Formula & Space group & System & Functional & Remark & Result \\
\hline
gallium dangling bond back-bonded to three nitrogen atoms near the interface of Al$_2$SiO$_5$ with the (0001) surface of GaN & - & in the GaN, 0.8 Å away from interface 1 with Al$_2$SiO$_5$, gallium face (0001) & HSE06 & one site in one model; this method failed its lab check on Si and SiC & +1/0 trap level above the GaN valence band edge 2.92 eV \\
isolated system of one neutral niobium atom and one neutral tin atom & - & different orbitals for different spins, lowest state found & scalar-relativistic ωB97M-V & unlike r2SCAN's & twice the total spin projection (2S_z) at 0.5 Å 5; twice the total spin projection (2S_z) at 1.3 Å 1; twice the total spin projection (2S_z) at 2.4 Å 5 \\
TiN(100) (clean surface) & - & reaction Ru(dmbd)(CO)3 → Ru(dmbd)(CO)2* + CO* (Ru(dmbd)(CO)3 = tricarbonyl(2,3-dimethylbutadiene)ruthenium) at a full inhibitor layer of trimethoxy(propyl)silane (bound by Si(nPr)(OMe)3 → SiC5H13O2* + CH3O*; 1.7 per nm²), at a gas pressure of 10 Pa, in a 1.78 nm² simulation cell & transition-state theory on r²SCAN+rVV10 & not checked against measurements; an unconfirmed saddle; its electronic state is in doubt; the product can fall back, so it assumes a further step that takes 1 s; with estimated vibrations & common logarithm of the net per-site reaction rate in s⁻¹ at 150 °C, competition from other reactions ignored -18.4; common logarithm of the net per-site reaction rate in s⁻¹ at 250 °C, competition from other reactions ignored -18.0; common logarithm of the net per-site reaction rate in s⁻¹ at 350 °C, competition from other reactions ignored -17.8 \\
perovskite-structured LaAlO$_3$ & - & (111) film, 0% epitaxial strain, C2/c structure, pseudocubic cell with a ≤ b ≤ c & PBEsol & the same calculation in r2SCAN+rVV10 missed its lab check; r2SCAN+rVV10 missed a lab check of how strain shifts anatase's soft mode & soft-mode frequency (E ∥ a) 174 cm^-1; frequency of the soft mode polarized along b 165 cm^-1; soft-mode frequency ω$_s$ in the c direction 165 cm^-1; relative weight of the soft mode in the phonon part of the permittivity (E ∥ a) 0.78; soft-mode share of the b-axis lattice permittivity 0.45; soft-mode fraction of the ionic dielectric tensor component ε$_{ion}$,cc 0.44 \\
aqueous equilibrium [CrO2Cl(OH)] + Cl⁻ + H2O + H⁺ ⇌ [CrO2Cl2(H2O)2] & - & - & PBE0-D3(BJ)/SMD//B3LYP-D4 with no outer waters and a literature proton hydration energy & not checked against measurements, and ωB97M-V/SMD's mean absolute error on binding constants is 8.1 log units & log K at 25 °C -3.6 \\
loss of one O atom from adsorbed CH$_3$CCHC(CH$_3$)O to the surface, forming CH$_3$CCHCCH$_3$* and O*, on Al-terminated RuAl(100) & - & - & optB88-vdW//rev-vdW-DF2 & the same calculation in rev-vdW-DF2 missed its lab check & energy barrier for the surface reaction from the adsorbed initial state 0.43 eV \\
Li & Im-3m & - & PBEsol & not checked against measurements & square of the Drude plasma energy, (ħω_p)² 45.2 eV² \\
amorphous oxide with a metal composition of In:Ga:Zn = 1:3:6 & - & Zn atom (neighbours O at 1.90, 2.00 and 2.00 Å; nearest metal Zn at 2.84 Å; 1.88 Å from the defect) at an O vacancy (charge +1; the missing O was bonded to 1 Ga and 3 Zn; nearest metals Zn at 1.7 Å, Zn at 1.9 Å, Zn at 2.2 Å, Zn at 2.9 Å and Ga at 2.9 Å) & HSE06 on r²SCAN geometries & a learned potential made the glass; this form is never the stable one in HSE06 & s-channel spin population in the atom's projector augmented-wave sphere 0.025 electrons; p component of the local spin magnetization in the PAW sphere 0.027 electrons; d-orbital spin population in the atom's PAW sphere 0.008 electrons \\
cyclo[CH2CHCHCHCHCH] adsorbed on Si-terminated hexagonal MoSi2(10-11) & - & - & rev-vdW-DF2 & - & shortest C-Si distance (adsorbate C, surface Si) 1.96 angstrom; longest carbon-carbon bond length in the adsorbate 1.55 angstrom \\
InGaZnO$_4$ & P2/m, monoclinic & defect pair of a missing Zn atom and a missing Zn atom, Ga and Zn ordered in rows, charge -1, spin 1/2, about C1 symmetry, nucleus: In with 5 O at 2.09 to 2.18 Å, 3.23 Å from the atom with the most spin & PBEsol on HSE06 geometries & the isotropic part lacks core polarization & ¹¹⁵In isotropic hyperfine constant -3.34 MHz; anisotropic ¹¹⁵In hyperfine interaction constant b (A∥ = a + 2b) 1.03 MHz \\
bare Co(0001) & - & tricarbonyl(trimethylenemethane)ruthenium adsorbed on a full inhibitor layer of (dimethylamino)trimethylsilane (bound by SiMe3(NMe2) → SiC5H14N* + ½ H2; 2.0 per nm²), less one molecule per cell,, 1.47 nm² cell, gas at 10 Pa & transition-state theory on r²SCAN+rVV10 & not checked against measurements; with estimated vibrations & lg θ$_{eq}$ for molecular adsorption at 250 °C, with no reactions considered 0.0 \\
Ru(0001) (clean surface) & - & reaction [C2H3O2]* + Ru(C6H6)(chd) → [C2H3O2]Ru(C6H6)* + chd (Ru(C6H6)(chd) = (benzene)(1,3-cyclohexadiene)ruthenium) at a full inhibitor layer of acetic acid (bound by AcOH → C2H3O2* + ½ H2; 7.6 per nm²), 1.57 nm² supercell & r²SCAN+rVV10 & not checked against measurements; from a constrained structure, not a true saddle; the true top may be higher & ΔE‡ relative to the separated reactants 2.70 eV; surface reaction barrier starting from the adsorbed state 3.14 eV \\
the gas-phase dissociative electron attachment e⁻ + InH(NH2)2 → InH(NH2)⁻ + NH2 & - & - & ωB97M-V//ωB97X-D3(BJ) & not checked against measurements; a structure keeps a stray imaginary mode & reaction threshold energy from thermochemistry at 0 K 1.67 eV \\
O-covered Ir(111) (0.25 ML, fcc sites, 2×2) & - & reacted SiH2 (split into SiH (on Ir and O) and H (on Ir)), areal coverage of 0.98 per square nanometer & r²SCAN on r²SCAN+rVV10 geometries & other products may be lower & work function after adsorption 5.80 eV \\
Gd–Ti co-doped polar o-phase Hf$_{0.5}$Zr$_{0.5}$O$_2$ (Pca2_1) with Gd on 6.25% and Ti on 3.12% of cation sites, compensated by vacancies on 1.56% of O sites & - & stress-free, single Zr$_{15}$Hf$_{14}$Gd$_2$TiO$_{63}$ special quasirandom structure, lowest-barrier path found without constraints for polarization reversal in 32 formula units & r²SCAN+rVV10 & not checked against measurements & energy barrier for polarization reversal 24.1 meV per formula unit \\
the gas-phase dissociative electron attachment e⁻ + As(SiMe3)Cl2 → AsCl2⁻ + SiMe3 & - & - & r²SCAN-D4//ωB97X-D3(BJ) & not checked against measurements; a ground state's spin is unsure & reaction threshold energy from thermochemistry at 0 K 0.95 eV \\
SiF2N(CH3)2 adsorbed on Si-terminated NbSi2(10-12) & - & - & RPBE//rev-vdW-DF2 & the same calculation in rev-vdW-DF2 missed its lab check & formation energy referenced to gas-phase CH$_4$, NH$_3$, SiH$_4$, HF and H$_2$ -0.90 eV \\
aqueous cleavage of the Sn-O bond of Sn(OH)3-OZn(OH)(H2O)2 (a cluster model of an oxide of In, Ga, Zn or Sn, such as IGZO or ITO) by H2O2 (keeping its O-O bond) & - & 3 extra explicit H2O, [etchant] = 1 M, incoming ligand coordinates to the metal first & PBE0-D3(BJ)/SMD//B3LYP-D4 & this method missed its lab check; the change with temperature is unreliable; another path, with a much lower barrier, may be taken instead; the metal has fewer neighbors than in many solids, so may react far more easily than its film; the metal may hold too few waters; ωB97M-V's barriers on metals are below measured ones; forms with a further bridge, which can be much lower, were left out & log₁₀(k$_{TST}$/s⁻¹) per bond (80 °C, [etchant] = 1 M) 5.6 \\
alpha-Al$_2$O$_3$ & - & Mg interstitial, BTE-RTA, T = 300 K, q = +2, n$_{def}$ = 1e20 cm⁻³, carrier-phonon scattering not included & HSE06 (partly with r²SCAN force constants) + T-matrix and Boltzmann transport & the same calculation in r2SCAN missed its lab check on dopants that give free carriers; the defect's scattering is probably a little low & phonon frequency at 50% cumulative lattice thermal conductivity 4.1 THz; MFP below which phonons contribute 50% of the lattice thermal conductivity 65 nm \\
gaseous Be2Cl4 in the saturated vapor over solid BeCl2 & - & chain structure, space group Ibam, 2 formula units per primitive cell & r²SCAN-D4//rev-vdW-DF2 & the same calculation in rev-vdW-DF2 missed its lab check on differences between like compounds; melting and decomposition are ignored & equilibrium mole fraction at the temperature corresponding to a vapor pressure of 1 mmHg 0.43 \\
initially bare NiSi(010) surface (Pnma, shortest axis b) at an adsorbed Br coverage of 14.2 nm⁻² & - & 1.13 nm² surface cell & r²SCAN+rVV10 & a rebuilt layer, which a real surface needn't reach; from a provisional projection; the starting surface has a lower form & mean ICOHP per Br–Si bond, added Br with 1 Si neighbours -6.01 eV; mean Br-Si bond order (ICOBI) for added Br bonded to 1 Si 0.87 \\
OH-terminated amorphous SiO$_2$ (4.1 OH nm⁻²) & - & band of the O-H stretch of hydrogen-bonded OH bonded to Hf and Si (one mode per cell) at the reacting site before the step O-H* + O-HfCl3* → (O)2HfCl2* + HCl (earlier: HfCl4 binds at O-H and loses Cl as HCl), cell area 1.5 nm² & rev-vdW-DF2 & one small patch, and a learned potential made the glass & d$_{avg}$ of the bonds involved in the stretching mode 0.993 angstrom \\
N on O's site in amorphous In-Ga-Zn oxide (In:Ga:Zn = 1:4:1) & - & mean over sites & DD-PBE0 & a learned potential made the glass; not checked against measurements, and a related check on crystals missed & (+/-) CTL below the CBM 1.55 eV; (+/-) CTL above the VBM 2.56 eV \\
monoclinic P21/c HfO$_2$ & - & film constrained in plane to the (101) net of the polar phase, biaxially strained by -2%, in its own energetically favored orientation & r2SCAN & not checked against measurements; the monoclinic phase is strongly distorted & min(a$_{pc}$, b$_{pc}$, c$_{pc}$) 4.929 angstrom; intermediate-length cell edge in the pseudocubic setting 5.187 angstrom; longest edge of the pseudocubic cell 5.493 angstrom \\
isolated system of one neutral vanadium atom and one neutral tungsten atom & - & different orbitals for different spins, lowest state found & scalar-relativistic r²SCAN & spin-contaminated, so the true ground state's may differ & twice the total spin projection (2S_z) at 1.8 Å 1; twice the total spin projection (2S_z) at 2 Å 1 \\
zinc-blende AlP & F-43m & interstitial Cu, charge +1 & HSE06 (partly with r²SCAN force constants) + T-matrix & not checked against measurements; the defect's scattering is probably a little low; a weak resonance can come from the cell's size & frequency of resonant phonon scattering 2.5 THz \\
reaction MoOCl4* + Si* → MoOCl3* + SiCl* on Mo5Si3(110) & - & - & non-spin-polarized r²SCAN+rVV10//rev-vdW-DF2 in VASP & the same calculation in rev-vdW-DF2 missed its lab check; these minima needn't be the lowest & forward barrier height from the neighbouring reactant-side minimum to the transition state 0.244 eV; reverse activation barrier from the local minimum immediately after the transition state 0.438 eV \\
gaseous MoMe3⁻ & - & quintet, anion of: trimethylmolybdenum & PBE0-D3(BJ)//ωB97X-D3(BJ) & the singlet is spin-contaminated, so the true gap may differ much; a ground state's spin is unsure & spin-splitting energy E$_{singlet}$ − E$_{quintet}$ (no ZPE) 0.61 eV \\
gas-phase ligand exchange Ru(Me-amd)2(CO)2 + AlH3 → RuH(Me-amd)(CO)2 + AlH2(Me-amd) & - & Me-amd: N,N'-dimethylacetamidinate & ωB97X-D3(BJ) & - & d(Ru-N) for the reacting bond of reactant 1 2.09 angstrom; Ru–N Mayer bond order in the first reactant (reacting bond) 1.02; atomic charge of Ru in the first reactant from Hirshfeld population analysis 0.42 e; bond distance d(Al–H) (reactant 2, reacting bond) 1.59 angstrom; Mayer bond order (MBO) of the reactive Al–H bond in the second reactant 0.95; Hirshfeld charge of the aluminum atom in the second reactant 0.49 e \\
YRh$_2$B$_2$C & I4/mmm, tetragonal & geometry optimized at the r²SCAN level & LAK & - & ⟨v$_F$⟩ 6.10 ×10⁵ m/s \\
hydroxylated monoclinic ZrO2(-111), with 4.5 bridging OH per nm² & - & reaction MoCl5 → MoCl4* + Cl* at a full inhibitor layer of (dimethylamino)trimethylsilane (bound by SiMe3(NMe2) + H* → SiC3H9* + C2H7N; 3.0 per nm²), less one molecule per cell,, 1.33 nm² cell, gas at 10 Pa & transition-state theory on r²SCAN+rVV10 & not checked against measurements; with estimated vibrations & log10 of the attempt frequency for reaction from the adsorbed state in s⁻¹ at 400 °C 13.6; decadic logarithm of the rate coefficient in s⁻¹ for reaction out of the adsorbed state at 400 °C 9.5 \\
β-Si$_3$N$_4$ (0001) with surface densities of 6.0 nm⁻² for NH$_2$ and 6.0 nm⁻² for NH & - & N atom (in C7H14HfN3; bonded to H, N and Hf; accepting an H bond from N) of the adsorbed product of the step N-Hf(C5H5)(NMe2)2* + N2H4 → N-Hf(C5H5)(NMe2)(NHNH2)* + HNMe2 (earlier: HfCp(NMe2)3 binds at N-H and loses NMe2 as HNMe2), areal coverage of 0.67 per square nanometer & r²SCAN on r²SCAN+rVV10 geometries & the product may have lower forms & ground-state Bader charge of N -0.90 e; N Bader charge (core-hole state, incl. hole charge) -0.88 e; core-hole-induced increase in the adsorbate's Bader electron count (overestimates CT) 0.16 \\